Calculated properties

P21/c HfO2 with 9.38% of the cations replaced by Si, stress-free, one quasi-random Hf29Si3O64 cell; r²SCAN+rVV10 (remark: the monoclinic phase is strongly distorted); effective CN of Si: 4.6; average first-shell bond length of Si: 1.740 Å; effective CN of Hf: 6.3; average first-shell bond length of Hf: 2.107 Å; effective CN of O: 2.9; average first-shell bond length of O: 2.042 Å
rutile-based superlattice of TiO2 and SiO2 layered parallel to the (101) plane, 2 and 2 cation planes in turn, stress-free, space group P21/c; r²SCAN+rVV10 (remark: not checked against measurements); effective coordination number (ECN) of silicon: 5.8; largest deviation of Si from its ideal lattice site: 0.09 Å; largest deviation of O from its ideal lattice site: 0.23 Å
polar orthorhombic (Pca21) ZrO2 with Si on 6.25% of the cation sites, clamped to the polar phase's (111) plane at +1% biaxial strain, in its own lowest orientation, one quasi-random Zr30Si2O64 cell; r²SCAN+rVV10 (remark: the best-oriented polar phase is strongly distorted); effective CN of Si: 4.5; average first-shell bond length of Si: 1.718 Å; effective CN of Zr: 6.4; average first-shell bond length of Zr: 2.134 Å; effective CN of O: 3.0; average first-shell bond length of O: 2.083 Å
Pca2₁ HfO2 with 6.25% Si on the cation sites, (111) film at +1% biaxial strain, one quasi-random Hf30Si2O64 cell; r²SCAN+rVV10; effective CN of Si: 5.2; average first-shell bond length of Si: 1.798 Å; effective CN of Hf: 6.3; average first-shell bond length of Hf: 2.116 Å; effective CN of O: 3.1; average first-shell bond length of O: 2.081 Å
Pbca Hf0.5Zr0.5O2 doped with 6.25% Si on the cation sublattice plus 3.12% uncompensated vacancies on the O sublattice, stress-free, one quasi-random Hf15Zr15Si2O62 cell; r²SCAN+rVV10; effective CN of Si: 3.7; average first-shell bond length of Si: 1.764 Å; effective CN of Hf: 6.7; average first-shell bond length of Hf: 2.129 Å; effective CN of Zr: 6.4; average first-shell bond length of Zr: 2.139 Å
tetragonal P42/nmc Hf0.5Zr0.5O2 with Si substituting 6.25% of the cations, clamped to the polar phase's (111) plane at 0% biaxial strain, in its own lowest orientation, one quasi-random Hf15Zr15Si2O64 cell; r²SCAN+rVV10 (remark: the tetragonal cell is distorted, and is tetragonal only on average); effective CN of Si: 4.0; average first-shell bond length of Si: 1.674 Å; effective CN of Hf: 6.2; average first-shell bond length of Hf: 2.114 Å; effective CN of Zr: 6.5; average first-shell bond length of Zr: 2.142 Å
Si-doped monoclinic ZrO2 (P21/c) with 6.25% of cation sites doped and uncompensated O vacancies on 1.56% of O sites, stress-free, one quasi-random Zr30Si2O63 cell; r²SCAN+rVV10; effective CN of Si: 3.5; average first-shell bond length of Si: 1.701 Å; effective CN of Zr: 6.5; average first-shell bond length of Zr: 2.132 Å; effective CN of O: 3.1; average first-shell bond length of O: 2.087 Å